{"compound": "pristine Co(0001)", "system": "reaction Hf(NMe2)4 → C8H23HfN4* + H* (by C-H scission; Hf(NMe2)4 = tetrakis(dimethylamido)hafnium) at a full inhibitor layer of butanal (bound by butanal → C4H7O* + ½ H2; 6.1 per nm²), less one molecule per cell,, lateral cell area 1.47 nm², under 10 Pa of gas", "method": "transition-state theory on r²SCAN+rVV10", "remark": "not checked against measurements; a product has no bond to the surface, and might desorb; an unconfirmed saddle; assumes that the H is carried off; the inhibitors move aside, over an unknown barrier; the reference layer relaxed to a lower form; with estimated vibrations", "log10(net TOF / s⁻¹) at 150 °C, without competing reactions": -20.6, "log10(net TOF / s⁻¹) at 250 °C, without competing reactions": -17.7, "log10(net TOF / s⁻¹) at 350 °C, without competing reactions": -15.7}
{"compound": "bare Cu(111)", "system": "reaction [C2H3O2]* + HfI4 → I* + [C2H3O2]HfI3* at a full inhibitor layer of acetic acid (bound by AcOH → C2H3O2* + ½ H2; 6.7 per nm²), 1.48 nm² cell, gas at 10 Pa", "method": "transition-state theory on r²SCAN+rVV10", "remark": "not checked against measurements; a product has no bond to the surface, and might desorb; from a constrained structure, not a true saddle; the top may be a constrained point on the way into the layer; with estimated vibrations", "log10(net TOF / s⁻¹) at 150 °C, without competing reactions": 0.5, "log10(net TOF / s⁻¹) at 250 °C, without competing reactions": 0.1, "log10(net TOF / s⁻¹) at 350 °C, without competing reactions": -0.4}